Computed values

According to PBE, the (010) facet of arsenopyrite (FeAsS) (d_slab = 11.2 Å) (remark: doubtful) has an electron affinity of 4.67 eV.
At the PBE0@PBE level, the (010) facet of monoclinic GeSi2N4 in P2_1/m (d_slab = 5.9 Å) shows an electron affinity of 3.71 eV.
According to RPBE, the (100) facet of monoclinic Pb6S5Se in C2/m (d_slab = 6.4 Å) has an electron affinity of 4.07 eV.
At the vdW-DF-cx level, a nanosheet of 1T-HfS2 (thickness of 3 layers) shows an electron affinity of 5.23 eV.